Computed values

At the DFT-r2SCAN level, intermetallic Pd3Au12Zn (P4/mmm, No. 123) shows a reflectivity for light of wavelength 450 nm of 54 %, a reflectivity for light of wavelength 550 nm of 55 %, a reflectivity for light of wavelength 633 nm of 63 % and a reflectivity for light of wavelength 650 nm of 66 %.

At the DFT-r2SCAN level, GePS2Y4 (P2/m, No. 10) shows a reflectivity for light of wavelength 450 nm of 29 %, a reflectivity for light of wavelength 550 nm of 30 %, a reflectivity for light of wavelength 633 nm of 31 % and a reflectivity for light of wavelength 650 nm of 32 %.

At the DFT-r2SCAN level, intermetallic Pd3Bi (P63/mmc, No. 194) shows a reflectivity for light of wavelength 450 nm of 58 %, a reflectivity for light of wavelength 550 nm of 59 %, a reflectivity for light of wavelength 633 nm of 63 % and a reflectivity for light of wavelength 650 nm of 64 %.

According to DFT-r2SCAN, intermetallic ScZnAl (P-6m2, No. 187) has a reflectivity for light of wavelength 450 nm of 39 %, a reflectivity for light of wavelength 550 nm of 47 %, a reflectivity for light of wavelength 633 nm of 51 % and a reflectivity for light of wavelength 650 nm of 52 %.

According to DFT-r2SCAN, magnesium tungsten boride (Mg2WB6) (P6/mmm, No. 191) has a reflectivity for light of wavelength 450 nm of 39 %, a reflectivity for light of wavelength 550 nm of 35 %, a reflectivity for light of wavelength 633 nm of 29 % and a reflectivity for light of wavelength 650 nm of 38 %.

At the DFT-r2SCAN level, yttrium palladium oxide (Y4Pd2O) (P21/m, No. 11) shows a reflectivity for light of wavelength 450 nm of 37 %, a reflectivity for light of wavelength 550 nm of 42 %, a reflectivity for light of wavelength 633 nm of 51 % and a reflectivity for light of wavelength 650 nm of 53 %.

According to DFT-r2SCAN, intermetallic Ca8AlSn2 (Immm, No. 71) has a reflectivity for light of wavelength 450 nm of 51 %, a reflectivity for light of wavelength 550 nm of 51 %, a reflectivity for light of wavelength 633 nm of 52 % and a reflectivity for light of wavelength 650 nm of 51 %.

At the DFT-r2SCAN level, intermetallic NbIr6Zn5 (Cmmm, No. 65) shows a reflectivity for light of wavelength 450 nm of 52 %, a reflectivity for light of wavelength 550 nm of 49 %, a reflectivity for light of wavelength 633 nm of 48 % and a reflectivity for light of wavelength 650 nm of 48 %.

According to DFT-r2SCAN, intermetallic NbW2Mo (F-43m, No. 216) has a reflectivity for light of wavelength 450 nm of 55 %, a reflectivity for light of wavelength 550 nm of 54 %, a reflectivity for light of wavelength 633 nm of 58 % and a reflectivity for light of wavelength 650 nm of 61 %.

At the DFT-r2SCAN level, Y6C3Cl5 (C2/m) shows a reflectivity for light of wavelength 450 nm of 18 %, a reflectivity for light of wavelength 550 nm of 22 %, a reflectivity for light of wavelength 633 nm of 24 % and a reflectivity for light of wavelength 650 nm of 24 %.

At the DFT-r2SCAN level, intermetallic La6Co2Al (Immm, No. 71) shows a reflectivity for light of wavelength 450 nm of 59 %, a reflectivity for light of wavelength 550 nm of 59 %, a reflectivity for light of wavelength 633 nm of 60 % and a reflectivity for light of wavelength 650 nm of 60 %.

At the DFT-r2SCAN level, Ca3Au4In2 (C2/m) shows a reflectivity for light of wavelength 450 nm of 57 %, a reflectivity for light of wavelength 550 nm of 61 %, a reflectivity for light of wavelength 633 nm of 54 % and a reflectivity for light of wavelength 650 nm of 55 %.

According to DFT-r2SCAN, vanadium molybdenum silicide (VMo2Si) (Ama2, No. 40) has a reflectivity for light of wavelength 450 nm of 59 %, a reflectivity for light of wavelength 550 nm of 60 %, a reflectivity for light of wavelength 633 nm of 62 % and a reflectivity for light of wavelength 650 nm of 61 %.

At the DFT-r2SCAN level, Pt5SbSi (P4/mmm, No. 123) shows a reflectivity for light of wavelength 450 nm of 59 %, a reflectivity for light of wavelength 550 nm of 58 %, a reflectivity for light of wavelength 633 nm of 57 % and a reflectivity for light of wavelength 650 nm of 58 %.

At the DFT-r2SCAN level, intermetallic Ta6MoPd (I4/mmm, No. 139) shows a reflectivity for light of wavelength 450 nm of 57 %, a reflectivity for light of wavelength 550 nm of 60 %, a reflectivity for light of wavelength 633 nm of 62 % and a reflectivity for light of wavelength 650 nm of 62 %.

According to DFT-r2SCAN, YPt5Si (P4/mmm) has a reflectivity for light of wavelength 450 nm of 62 %, a reflectivity for light of wavelength 550 nm of 56 %, a reflectivity for light of wavelength 633 nm of 56 % and a reflectivity for light of wavelength 650 nm of 56 %.

At the DFT-r2SCAN level, calcium palladium gallium phosphide (Ca2Pd7GaP3) (I-4m2, No. 119) shows a reflectivity for light of wavelength 450 nm of 47 %, a reflectivity for light of wavelength 550 nm of 54 %, a reflectivity for light of wavelength 633 nm of 50 % and a reflectivity for light of wavelength 650 nm of 50 %.

According to DFT-r2SCAN, intermetallic HfAu2 (I4/mmm, No. 139) has a reflectivity for light of wavelength 450 nm of 51 %, a reflectivity for light of wavelength 550 nm of 47 %, a reflectivity for light of wavelength 633 nm of 42 % and a reflectivity for light of wavelength 650 nm of 42 %.

According to DFT-r2SCAN, intermetallic SrPdAu (Imma, No. 74) has a reflectivity for light of wavelength 450 nm of 54 %, a reflectivity for light of wavelength 550 nm of 60 %, a reflectivity for light of wavelength 633 nm of 59 % and a reflectivity for light of wavelength 650 nm of 59 %.

At the DFT-r2SCAN level, scandium nickel gold carbide (Sc2NiAuC) (P4/mmm, No. 123) shows a reflectivity for light of wavelength 450 nm of 42 %, a reflectivity for light of wavelength 550 nm of 49 %, a reflectivity for light of wavelength 633 nm of 45 % and a reflectivity for light of wavelength 650 nm of 45 %.

At the DFT-r2SCAN level, LiSr2InGe2 (Pnma) shows a reflectivity for light of wavelength 450 nm of 56 %, a reflectivity for light of wavelength 550 nm of 52 %, a reflectivity for light of wavelength 633 nm of 52 % and a reflectivity for light of wavelength 650 nm of 52 %.

According to r²SCAN+rVV10, Ag2GeSrTe4 (I222, No. 23) has a reflectivity for light of wavelength 450 nm of 34 %, a reflectivity for light of wavelength 550 nm of 38 %, a reflectivity for light of wavelength 633 nm of 34 % and a reflectivity for light of wavelength 650 nm of 34 %.

According to DFT-r2SCAN, intermetallic LaAgAuSn (F-43m, No. 216) has a reflectivity for light of wavelength 450 nm of 45 %, a reflectivity for light of wavelength 550 nm of 52 %, a reflectivity for light of wavelength 633 nm of 68 % and a reflectivity for light of wavelength 650 nm of 71 %.

According to DFT-r2SCAN, Yb2FeAl3 (R-3m) has a reflectivity for light of wavelength 450 nm of 54 %, a reflectivity for light of wavelength 550 nm of 57 %, a reflectivity for light of wavelength 633 nm of 58 % and a reflectivity for light of wavelength 650 nm of 58 %.